Computed values

compound, space group, functional, result
NiIn3, Pnma, r²SCAN, mean atomic volume 20.0 Å³/atom
Tl2ScInF6, R-3, r²SCAN, calculated energy band gap 2.88 eV
BaV2O2F8, P-1, r2SCAN+rVV10, elastic constant C45 -1.6 GPa; elastic constant C46 -3.4 GPa; elastic constant C56 -3.8 GPa
TiNbZnSn, Pmmm, r²SCAN, DOS at the Fermi level (SOC included) 0.48 per eV per atom